Computed values

When AsNiO3 [P-31m, trigonal] is calculated with r²SCAN+U, the mass per unit volume is 4.80 g/cm³ and the decomposition energy (negative if stable) is 89 meV atom⁻¹.
We ran r²SCAN+rVV10 on CuKTe2Zn [Cm, monoclinic] and found that its mass per unit volume is 5.28 g/cm³ and its E_coh is 2.97 eV atom⁻¹. Experiment gives CuKTe2Zn (tetragonal, I4/mmm) a density of 5.172 g/cm³ (calculated from X-ray cell).
We ran r2SCAN meta-GGA on ordered Sr0.5Ca0.5O2 [C2/m, monoclinic] and found that its mass per unit volume is 4.10 g/cm³, its decomposition energy (negative if stable) is 48 meV atom⁻¹ and its E_coh is 4.60 eV atom⁻¹.
When As4Ni4Ti3 [Immm, orthorhombic] is calculated with r2SCAN meta-GGA, the mass per unit volume is 7.40 g/cm³, the decomposition energy (negative if stable) is 88 meV atom⁻¹, the E_coh is 4.69 eV atom⁻¹ and the density of states at the Fermi level is 0.59 per eV per atom.
When HfFe6Ga6 [Immm] is calculated with r2SCAN meta-GGA, the mass per unit volume is 8.60 g/cm³, the decomposition energy (negative if stable) is -34 meV atom⁻¹, the E_coh is 4.20 eV atom⁻¹ and the density of states at the Fermi level is 0.37 per eV per atom.
When Ga2InLa2 [P4/mbm, tetragonal] is calculated with r2SCAN meta-GGA, the mass per unit volume is 6.66 g/cm³, the decomposition energy (negative if stable) is 42 meV atom⁻¹, the E_coh is 3.90 eV atom⁻¹ and the density of states at the Fermi level is 0.70 per eV per atom.
We ran r2SCAN meta-GGA on Lu3AlO6 [R-3] and found that its mass per unit volume is 8.71 g/cm³, its decomposition energy (negative if stable) is 33 meV atom⁻¹ and its E_coh is 7.07 eV atom⁻¹.
When Ba2BiTaO6 [R-3] (no spin) is calculated with r2SCAN meta-GGA, the mass per unit volume is 8.01 g/cm³ and the E_coh is 5.91 eV atom⁻¹.
When ordered Cd0.75Zn0.25Se [P-43m, cubic] is calculated with r²SCAN+rVV10, the mass per unit volume is 5.57 g/cm³, the decomposition energy (negative if stable) is 9 meV atom⁻¹ and the E_coh is 2.80 eV atom⁻¹.
When Sc3Se2 [Pnma, orthorhombic] is calculated with r2SCAN meta-GGA, the mass per unit volume is 4.87 g/cm³, the decomposition energy (negative if stable) is 20 meV atom⁻¹, the E_coh is 4.88 eV atom⁻¹ and the density of states at the Fermi level is 0.39 per eV per atom.
We ran r2SCAN meta-GGA on BaMg2O3 [Immm, orthorhombic] and found that its mass per unit volume is 4.90 g/cm³, its decomposition energy (negative if stable) is 46 meV atom⁻¹ and its E_coh is 5.19 eV atom⁻¹.
We ran r2SCAN meta-GGA on CoCuSn2Zr2 [P3m1, trigonal] and found that its mass per unit volume is 8.04 g/cm³, its decomposition energy (negative if stable) is -17 meV atom⁻¹, its E_coh is 4.89 eV atom⁻¹ and its density of states at the Fermi level is 0.08 per eV per atom.